{"formula": "Ag2CuAl", "sg": "Cm", "xc": "r2SCAN", "minimum distance between any two atoms [angstrom]": 2.518}
{"formula": "In4GaP2Sb3", "sg": "Cm", "xc": "r2SCAN+rVV10", "remark": "doubtful: it includes the strain energy of another functional's geometry", "E_f [eV/atom]": -0.23}
{"formula": "TaSnS4", "sg": "P2/m", "case": "free-standing 2D crystal, layer count 1", "xc": "r2SCAN+D3(BJ)-ATM", "E_f [eV/atom]": -0.81}
{"formula": "InGaPAs", "sg": "Pmm2", "case": "point defect Al_Ga, 1-in-8 doping, with -1% equibiaxial strain parallel to (100), a {100} plane of the underlying tetragonal lattice", "xc": "HSE06@PBE", "computed largest spacing between adjacent energy levels near the Fermi level [eV]": 0.978, "computed energy gap between occupied and unoccupied states [eV]": 0.978}